Calculated properties

At the DFT-r2SCAN level, AgPtRh2Ba6 [R3] shows a formation energy of -0.3 eV/atom.
At the r²SCAN shifted to the HSE06 gap level, RbPO3 [Pnma] shows a refractive index extrapolated to infinite wavelength of 1.51, a high-frequency relative permittivity of 2.28, a n at 589 nm of 1.52, a double refraction at long wavelengths of 0.028, an optical birefringence at 589 nm of 0.029 and an Abbe number (ν_d) of 81.
At the r²SCAN+rVV10 level, MgHg2S3 [Cmc21] shows a conduction-band effective mass of 0.16 m₀.
At the r²SCAN shifted to the HSE06 gap level, AlInTl2F6 [R-3] shows an ordinary refractive index at 589 nm of 1.90 and a refractive index n_c at 589 nm of 2.05.
According to DFT-r2SCAN, Nb2AcK3O8 [P-3m1] has a calculated minimum direct band gap with spin-orbit coupling of 4.76 eV.
At the DFT-r2SCAN level, AmS2O9 [P-1] shows an O 2p orbital occupancy per atom of 4.6 and an occupied O 2p band center relative to the valence band maximum of -2.95 eV.
According to DFT-r2SCAN, Mg6La2Ge3 [P-62m] has a real permittivity ε′ at 633 nm of 2.5 and an optical dielectric constant (imaginary part, 633 nm) of 37.
According to DFT-r2SCAN, Au3Ba4Ge [Pmm2] has a plasma frequency ω_p of 2.65 eV, a Fermi velocity v_F (rms) of 3.88 ×10⁵ m/s, a ρλ of 28.8 ×10⁻¹⁶ Ω m², a min. plasma freq. of 1.46 eV, a maximum plasma frequency of 3.22 eV and a ρλ product along the best axis of 20.2 ×10⁻¹⁶ Ω m².